Calculated properties

Q: What does scalar-relativistic r²SCAN give for the B + K system (two neutral atoms in free space) (lowest electronic state found, classical scattering by the repulsive part of the potential, K striking B at rest, by laboratory energy) (remark: not checked against measurements)?
A: The nuclear stopping cross section (at 462 eV) is 322 eV Å², the nuclear stopping cross section (at 1385 eV) is 490 eV Å², the nuclear stopping cross section (at 4617 eV) is 632 eV Å² and the nuclear stopping cross section (at 13851 eV) is 706 eV Å².

Task: estimate the scalar-relativistic r²SCAN result for an isolated pair of neutral He and Zr atoms (lowest electronic state found, classical scattering by the repulsive part of the potential, Zr striking He at rest, by laboratory energy) (remark: not checked against measurements).
Answer: nuclear stopping cross section (at 2379 eV) 317 eV Å², nuclear stopping cross section (at 7137 eV) 469 eV Å², nuclear stopping cross section (at 23791 eV) 601 eV Å² and nuclear stopping cross section (at 71374 eV) 619 eV Å²